{"compound": "(2×1)-reconstructed Si(100) surface with each dimer atom capped by a single H", "system": "band of the Si-H stretch of SiH bonded to three Si (2 modes per cell) at the reacting site before the step Si-H* + HfBr4 → Si-HfBr3* + HBr, 1.2 nm² cell", "method": "rev-vdW-DF2", "remark": "not checked against measurements", "surface-normal component of the infrared intensity per cell [km/mol]": 34}